Compound  Space group  System  Functional  Remark  Result
monoclinic HfO2  P21/c  Ti on Hf's site next to Zr on Hf's site  HSE  -  net spin moment at charge +1 1 μB; net spin moment at charge 0 0 μB; net spin moment at charge -1 1 μB; net spin moment at charge -2 2 μB
zircon-type hafnium silicate  -  titanium–yttrium complex (Ti_Hf–Y_Hf)  HSE  -  net spin moment at charge +1 2 μB; net spin moment at charge 0 1 μB; net spin moment at charge -1 0 μB; net spin moment at charge -2 1 μB; net spin moment at charge -3 2 μB
α-alumina  R-3c, No. 167  zinc–zirconium complex (Zn_Al–Zr_Al)  HSE  Zn_Al–Zr_Al(-3) has rearranged away from the named sites; some electrons of Zn_Al–Zr_Al(-3) may be the host's own  net spin moment at charge -3 1 μB
low quartz (silica)  -  magnesium–magnesium complex (Mg_Si–Mg_Si)  HSE  Mg_Si–Mg_Si(-3) may not be converged; Mg_Si–Mg_Si can rearrange into a lower defect  net spin moment at charge -3 1 μB
monoclinic gallium oxide  -  iron–silicon complex (Fe_Ga–Si_Ga)  HSE  -  net spin moment at charge +2 4 μB; net spin moment at charge +1 5 μB; net spin moment at charge 0 4 μB
4H-SiC  P63mc  Al on Si's site next to C on Si's site  HSE  -  net spin moment at charge 0 1 μB; net spin moment at charge -1 0 μB
wurtzite AlN  P63mc  Zn on Al's site next to Zr on Al's site  HSE  -  net spin moment at charge +1 1 μB; net spin moment at charge 0 0 μB; net spin moment at charge -1 1 μB
zinc-blende SiGe  F-43m  As on Si's site next to a vacancy of Si, an ordered alloy  HSE  As_Si–v_Si(-3) can rearrange into a lower defect  net spin moment at charge -3 0 μB